Simulation summary

| compound | space group | case | functional | remark | result | lab value |
|---|---|---|---|---|---|---|
| GaAlNAs | P3m1 | (11-20) surface, 7.0 Å film | GGA-PBEsol | - | surface energy 0.12 J/m2 | - |
| monoclinic hexaindium heptasulfide | P2₁/m | - | GGA-PBEsol | - | formation energy -0.56 eV/atom | - |
| CoAl₆ | - | (100) thin film, approx. thickness: 9 Å, orientation: {310} (parent cubic basis), substitution: Fe for outermost Al | GGA-PBE | - | mean distance to the nearest neighbour 2.473 Å; height between the outermost atoms 6.314 Å; distance from a replaced site to the nearest atom of the rest of the film 2.380 Å | - |
| MoGeSi | Pmn21 | - | MACE-MPA-0 (machine-learned potential) | - | shear modulus (Hill average) 119.2 GPa; Young's modulus (Hill average) 295.8 GPa; Poisson's ratio (Hill average) 0.241; longitudinal speed of sound in a polycrystal 6.961 km/s; transverse speed of sound in a polycrystal 4.068 km/s; elastic Debye temperature 543.3 K | - |
| fcc ruthenium | - | (111) facet, 8.7 Å thick | r2SCAN meta-GGA | - | work function 4.91 eV | Ru (hexagonal close packed, P63/mmc): work function 4.71 eV |
| cubic Zr₄C₃N | Pm3̄m | - | PET-OMAD-S (machine-learned potential) | - | volume 12.5 Å³/atom | - |
| monoclinic FePdAs₂Se₂ | P2₁ | - | MACE-MPA-0 (machine-learned potential) | - | formation energy -0.30 eV/atom | - |
| BaCaTiNbO6 | P4mm | - | DFT-LDA | doubtful: it includes the strain energy of another functional's geometry | energy of mixing from Ba2TiNbO6 and Ca2TiNbO6 in the P4/mmm structure -1.064 meV/atom | - |
| monoclinic HZO | Pc | - | HSE06@PBE | - | theoretical widest gap near the Fermi level 6.004 eV; theoretical gap between filled and empty levels 6.004 eV | - |
| monoclinic W₃MoSTe₇ | Pm | - | PBE+D3(BJ) | - | theoretical band gap 0.00 eV | - |
| monoclinic GeCSi₆ | Cm | - | GFN1-xTB (tight binding) | - | volume 19.6 Å³/atom | - |
| tetragonal cobalt(II) fluoride | P4₂/mnm | (100) facet, 6.9 Å thick | GGA-PBEsol | - | surface energy 0.67 J/m2 | - |